Calculated properties

Task: estimate the HSE result for AlBBeMnO6 (space group C2).
Answer: elastic modulus E at the HSE06 level 392 GPa, modulus of rigidity from HSE06 160 GPa, Heyd–Scuseria–Ernzerhof (HSE06) bulk modulus B 240 GPa and specific modulus 94.1 GPa cm³/g